First-principles data

B2GP-PLYP-D3(BJ)//ωB97X-D3(BJ) gives the gas-phase dissociation Si(OMe)2(OtBu) → Si(OMe)(OtBu) + OCH3 (remark: not checked against measurements) a 0 K bond dissociation energy of 2.88 eV. B2GP-PLYP-D3(BJ)//ωB97X-D3(BJ) predicts that WF5(OH) → WF4(OH) + F (gas phase) (remark: not checked against measurements) has a 0 K bond dissociation energy of 4.82 eV. B2GP-PLYP-D3(BJ)//ωB97X-D3(BJ) predicts that the gas-phase dissociation V(OMe)2 → V(OMe) + OCH3 (remark: not checked against measurements) has a 0 K bond dissociation energy of 4.95 eV. ωB97M-V//ωB97X-D3(BJ) predicts that the gas-phase dissociation RuEt(CO) → RuEt + CO (remark: not checked against measurements; a species has a lower, rearranged form) has a 0 K bond dissociation energy of 2.17 eV. CCSD(T)//ωB97X-D3(BJ) gives the gas-phase dissociation PhCOOH → C7H5O (SMILES O=[C]c1ccccc1) + OH (parent molecule: benzoic acid) (remark: not checked against measurements) a 0 K bond dissociation energy of 4.65 eV. PBE0-D3(BJ)//ωB97X-D3(BJ) gives the gas-phase dissociation CH3CF3 → CH3CF2 + F (parent molecule: 1,1,1-trifluoroethane) (remark: not checked against measurements) a 0 K bond dissociation energy of 5.27 eV. PBE0-D3(BJ)//ωB97X-D3(BJ) gives the gas-phase dissociation C2H3F → CHF=CH + H (parent molecule: fluoroethylene) (remark: not checked against measurements) a 0 K bond dissociation energy of 4.76 eV. CCSD(T)//ωB97X-D3(BJ) predicts that the gas-phase dissociation W(CO)(NO) → W(NO) + CO (remark: not checked against measurements; some of this molecule's thresholds have a large triples correction; spin-contaminated; a ground state's spin is unsure) has a 0 K bond dissociation energy of 1.65 eV. ωB97M-V//ωB97X-D3(BJ) predicts that the gas-phase dissociation NHSiMe3 → SiMe3 + NH (parent molecule: trimethylsilylaminyl radical) (remark: not checked against measurements) has a 0 K bond dissociation energy of 4.01 eV. r2SCAN-D4//ωB97X-D3(BJ) gives the gas-phase dissociation PtCl2 → PtCl + Cl (remark: not checked against measurements) a 0 K bond dissociation energy of 4.14 eV. ωB97M-V//ωB97X-D3(BJ) predicts that the gas-phase dissociation ReO2(NMe2) → ReO2 + NMe2 (remark: not checked against measurements) has a 0 K bond dissociation energy of 4.45 eV. r2SCAN-D4//ωB97X-D3(BJ) predicts that the gas-phase dissociation BH3(OH2) → BH3 + H2O (remark: not checked against measurements) has a 0 K bond dissociation energy of 0.54 eV.